crystal  system  functional  remark  log10 of the ratio of the uptake rate on Mo(110) to that on ZnO at 250 °C  log10 of the ratio of the uptake rate on Mo(110) to that on ZnO at 400 °C  log10 of the ratio of the uptake rate on Mo(110) to that on ZnO at 550 °C
bare Mo(110) versus hydroxylated wurtzite ZnO(0001), with 5.6 bridging OH per nm²  initial uptake of MoCl5 with no inhibitor, precursor pressure of 10 Pa  transition-state theory on optB88-vdW//r²SCAN+rVV10 (no better than guessing on published processes)  r2SCAN+rVV10 missed its lab check on sticking probabilities; first steps on ideal surfaces, not a film's selectivity; this approach missed its lab check on selectivity; uptake on Mo(110) may be too high; uptake on ZnO may be too high  0.0  0.0  0.0